Simulation summary

a free-standing (111) film of 5 cation layers cut from polar orthorhombic (Pca21) HfO2, polar axis c, with 1 × (Cl⁻ added on the positive face and H⁺ added on the negative face) per 45 Å² cell; one-shot HSE06 on r2SCAN+rVV10 orbitals and geometries (remark: not checked against measurements); γ_surf (mean of both faces, relative to the crystal and free HCl at 0 K) 0.91 J/m²; total energy referenced to the bulk monoclinic (P21/c) crystal and isolated HCl molecules at T = 0 K 328.0 meV per cation; polymorph energy of the bulk from which the slab was cut, measured from the monoclinic (P21/c) bulk 71.9 meV per cation; reaction energy relative to the bare film per pair of charges added to the surfaces, with uptake of HCl (negative if favorable) -2.484 eV
substrate-free ZrO2 film 8 cation layers thick, cut parallel to the (100) plane of the tetragonal P42/nmc crystal, indexed on a 3.6 × 3.6 × 5.2 Å cell, with 4 H2O taken up on each face per 37 Å² cell; PBEsol on r2SCAN+rVV10 geometries (remark: the same calculation in r2SCAN+rVV10 missed its lab check); γ_surf (mean of both faces, relative to the crystal and free H2O at 0 K) -0.55 J/m²
isolated slab with 5 metal-atom layers built from bulk P21/c Hf0.5Zr0.5O2 in the (-111) orientation, Hf and Zr in alternate planes, with 6 H2O taken up on each face per 44 Å² cell; r2SCAN+rVV10 (remark: this method missed its lab check); γ_surf (mean of both faces, relative to the crystal and free H2O at 0 K) -0.96 J/m²; mean H2O uptake energy per molecule, relative to the adsorbate-free film (negative if downhill) -1.093 eV